DFT results

Within r²SCAN+U, cubic vanadium bromide VBr4 in P-43m, cubic is found to have a formation enthalpy of -0.80 eV/atom.
Within r²SCAN+U, rhombohedral palladium chromium chloride PdCrCl6 in R3, rhombohedral is found to have a ρ_calc of 3.20 g/cc and a decomposition energy (negative if stable) of 15 meV/atom.